HSE run on MgZn7Se8 (F-43m), P on Zn's site, an ordered alloy, on the 24g site with 4 Se neighbours at a mean 2.46 Å (remark: the host's gap may be too narrow) finished: charge-state transition level (+/0) referenced to the VBM = 1.68 eV, donor ionization energy (+/0) = 0.82 eV, acceptor ionization energy (0/-) = 2.04 eV, charge-state transition level (0/-) under the CBM = 0.45 eV
GGA-PBEsol run on hydroxylated (101) face of α-cristobalite SiO2 with 4.9 OH nm⁻² present as single silanols, band of the O-H stretch of weakly hydrogen-bonded OH bonded to Si (one mode per cell) at the reacting site after the step O-H* + Hf(OiPr)4 → O-Hf(OiPr)3* + iPrOH, 1.6 nm² per periodic cell (remark: not checked against measurements; another conformer than in r2SCAN+rVV10; the product may have lower forms) finished: infrared intensity per cell for polarization perpendicular to the surface = 8.6 km/mol